| Formula | Symmetry | Functional | Permittivity at 633 nm (ε1) | Permittivity at 633 nm (ε2) |
|---|---|---|---|---|
| orthorhombic La2Pd3Zn | Fmmm | r²SCAN | 1.3 | 14 |
| tetragonal Ti4GeSi | P4/mcc | r²SCAN | 1.5 | 21 |
| orthorhombic BaLaPd2Sn4 | Amm2 | r²SCAN | 0.87 | 14 |
| monoclinic Sc6As2TeS3 | C2/m | r²SCAN | 3.3 | 6.3 |
| orthorhombic CaLaZnSi3 | Fmmm | r²SCAN | 3.5 | 9.2 |
| CrSeS | R3m | r2SCAN+rVV10 | 6.3 | 5.5 |
| tetragonal Mg4Cu | I4/m | r²SCAN | -32 | 16 |
| PrPdSn | Pnma | r²SCAN | 2.6 | 13 |